Computed values

formula, symmetry, theory, result
Cu2In2Mg, Pmmn, DFT-r2SCAN, bare Drude plasma energy 7.06 eV; unscreened plasma energy (minimum over polarisation directions) 5.69 eV; lowest-energy plasmon 12.39 eV; LSPR quality factor −ε′/ε″ (λ = 633 nm) 0.26; solar absorptance of an opaque sample 30 %; luminous transmittance T_lum for a 10 nm thin film 19 %
Ba2Ir3RhSn4, P-4m2, DFT-r2SCAN, bare Drude plasma energy 3.31 eV; unscreened plasma energy (minimum over polarisation directions) 1.73 eV; lowest-energy plasmon 11.90 eV; LSPR quality factor −ε′/ε″ (λ = 633 nm) 0.12; solar absorptance of an opaque sample 41 %; luminous transmittance T_lum for a 10 nm thin film 30 %
CaGe2MgRh, I-4m2, DFT-r2SCAN, bare Drude plasma energy 3.93 eV; unscreened plasma energy (minimum over polarisation directions) 3.59 eV; lowest-energy plasmon 14.79 eV; solar absorptance of an opaque sample 46 %; luminous transmittance T_lum for a 10 nm thin film 37 %; spectral width of the hyperbolic regime 0.00 eV
Mg2Pd4Pt3, C2/m, DFT-r2SCAN, bare Drude plasma energy 3.18 eV; unscreened plasma energy (minimum over polarisation directions) 2.81 eV; LSPR quality factor −ε′/ε″ (λ = 633 nm) 0.30; solar absorptance of an opaque sample 36 %; luminous transmittance T_lum for a 10 nm thin film 19 %; spectral width of the hyperbolic regime 0.00 eV
GeTa5, Cmmm, DFT-r2SCAN, bare Drude plasma energy 3.65 eV; unscreened plasma energy (minimum over polarisation directions) 3.07 eV; lowest-energy plasmon 21.63 eV; solar absorptance of an opaque sample 41 %; luminous transmittance T_lum for a 10 nm thin film 19 %; spectral width of the hyperbolic regime 0.00 eV
Ag6Ga, R-3, DFT-r2SCAN, bare Drude plasma energy 7.48 eV; LSPR quality factor −ε′/ε″ (λ = 633 nm) 3.3; solar absorptance of an opaque sample 15 %; luminous transmittance T_lum for a 10 nm thin film 44 %; spectral width of the hyperbolic regime 0.00 eV; average imaginary part of the interband relative permittivity (800–2500 nm) 41
AuGa4IrSc2, Amm2, DFT-r2SCAN, bare Drude plasma energy 3.89 eV; unscreened plasma energy (minimum over polarisation directions) 3.04 eV; lowest-energy plasmon 14.76 eV; solar absorptance of an opaque sample 45 %; luminous transmittance T_lum for a 10 nm thin film 23 %; spectral width of the hyperbolic regime 0.00 eV
Ag5BaIn7, Imm2, DFT-r2SCAN, bare Drude plasma energy 4.63 eV; unscreened plasma energy (minimum over polarisation directions) 4.51 eV; lowest-energy plasmon 10.06 eV; LSPR quality factor −ε′/ε″ (λ = 633 nm) 0.87; solar absorptance of an opaque sample 25 %; luminous transmittance T_lum for a 10 nm thin film 18 %
Sm2MgGe2, P4/mbm, DFT-r2SCAN, bare Drude plasma energy 2.56 eV; unscreened plasma energy (minimum over polarisation directions) 2.25 eV; lowest-energy plasmon 14.35 eV; solar absorptance of an opaque sample 54 %; luminous transmittance T_lum for a 10 nm thin film 24 %; spectral width of the hyperbolic regime 0.00 eV
BiLaSi, Cmcm, r2SCAN+rVV10, bare Drude plasma energy 3.40 eV; unscreened plasma energy (minimum over polarisation directions) 2.83 eV; lowest-energy plasmon 13.65 eV; solar absorptance of an opaque sample 47 %; luminous transmittance T_lum for a 10 nm thin film 28 %; spectral width of the hyperbolic regime 0.00 eV
GaSc2Zn2, Cmmm, DFT-r2SCAN, bare Drude plasma energy 4.62 eV; unscreened plasma energy (minimum over polarisation directions) 3.95 eV; lowest-energy plasmon 13.96 eV; LSPR quality factor −ε′/ε″ (λ = 633 nm) 0.17; solar absorptance of an opaque sample 43 %; luminous transmittance T_lum for a 10 nm thin film 35 %
Co2PdZr2, P4/mbm, DFT-r2SCAN, bare Drude plasma energy 2.65 eV; lowest-energy plasmon 14.73 eV; solar absorptance of an opaque sample 41 %; luminous transmittance T_lum for a 10 nm thin film 18 %; spectral width of the hyperbolic regime 0.00 eV; average imaginary part of the interband relative permittivity (800–2500 nm) 42